β-Si3N4 (P6_3/m), Ir interstitial defect, charge -1, atom: N with 3 Si at 1.73 to 1.82 Å and 1 Ir at 2.15 Å, 2.2 Å from the defect by r2SCAN -> ground-state q_Bader(N) -2.16 e, change in N Bader charge relative to the perfect crystal 0.15 e